First-principles data

compound & symmetry & method & result \\
\hline
yttrium rhodium silicide Y$_4$Rh$_7$Si$_6$ & Im$\bar{3}$m & r2SCAN & d$_{NN}$(Rh–Si) 2.48 Å; d$_{NN}$(Y–Rh) 2.92 Å \\
francium potassium silver arsenide FrK$_2$Ag$_3$As$_2$ & R$\bar{3}$m & r²SCAN+rVV10 shifted to the HSE06 gap & calculated E$_{onset}$ − E$_g$ 0.04 eV; direct absorption onset at α = 10 μm⁻¹ 2.23 eV; coefficient of direct absorption for 589 nm light 6.4 per μm; ideal solar conversion efficiency of a 0.5 micron thick PV cell without phonon-assisted absorption 29.8 % \\